Within SOGGA, a neutral W vacancy (site 4 of 4) in W7MoN8 (P2) (32-atom cell, from the pure elements) (remark: doubtful: it includes the strain energy of another functional's geometry) is found to have an E_f of -1.79 eV.
Within r2SCAN+rVV10, a neutral Pd antisite on the Al site (Pd_Al) in Y3PdNiCuAl3 (P3, trigonal) (27-atom cell, μi = μi(pure element)) is found to have an E_f of 0.00 eV.
Within DFT-r2SCAN, a neutral Sn vacancy (6-fold site) in ZrCuSn (P31m) (27-atom cell, from the pure elements) is found to have an E_f of 2.21 eV.
A neutral vacant Sr site (Va_Sr) in Sr2RuRhGe2 (P-4m2, tetragonal) (24-atom cell, μi = μi(pure element)) was studied in MS-PBEl (remark: doubtful: it includes the strain energy of another functional's geometry), where its E_f equals 1.73 eV.
A neutral vacant Al site (Va_Al) (6-fold site) in Y3PdAl5 (P31m, trigonal) (27-atom cell, μi = μi(pure element)) was studied in TPSS (remark: doubtful: it includes the strain energy of another functional's geometry), where its E_f equals 2.61 eV.
A neutral Tl vacancy in TlBr (Cmcm) (24-atom cell, Br-rich) was studied in r2SCAN+rVV10, where its E_f equals 0.17 eV.
Within DFT-r2SCAN, a neutral vacant Ag site (Va_Ag) in Ag3Te (Pm-3m, cubic) (supercell size: 32 atoms, chemical potential limit: Ag-rich) (remark: doubtful) is found to have an E_f of -0.10 eV.
A neutral Cu antisite on the Ni site (Cu_Ni) (next to 7 Cu, 4 Ni and 1 Ta) in TaNi6Cu5 (P2/m, monoclinic) (24-atom cell, μi = μi(pure element)) was studied in DFT-PBEsol, where its E_f equals 0.17 eV.
Within DFT-r2SCAN, a neutral vacant Cr site (Va_Cr) in Sc2MoCr (P4mm, tetragonal) (32-atom cell, μi = μi(pure element)) is found to have an E_f of 1.32 eV.
Within r2SCAN+rVV10, a neutral Si antisite on the Ti site (Si_Ti) in TiSi4C5 (Imm2, orthorhombic) (50-atom cell, μi = μi(pure element)) (remark: doubtful: it includes the strain energy of another functional's geometry) is found to have an E_f of -0.60 eV.
Within r2SCAN+SOC, a neutral Ca vacancy (20-fold site) in Ca3Pt6PdB2 (C2/m) (36-atom cell, from the pure elements) (remark: doubtful: it includes the strain energy of another functional's geometry) is found to have an E_f of 3.02 eV.
A neutral Au antisite on the Ni site (Au_Ni) in Ni4AuS8 (F-43m, cubic) (26-atom cell, μi = μi(pure element)) was studied in SevenNet-0 (machine-learned potential), where its E_f equals 1.72 eV.